Calculations on a nearest-neighbor Y$_{\mathrm{La}}$–Y$_{\mathrm{La}}$ pair in A-type lanthanum sesquioxide (charge 0, atom: Y with 7 O at 2.24 to 2.74 Å, part of the defect) with HSE06 ΔSCF on r²SCAN geometries (remark: such values missed their lab check, which had only other elements) yield an Y 3d core-level binding energy shift relative to substitutional Y on the La site in charge state 0 of -0.04 eV.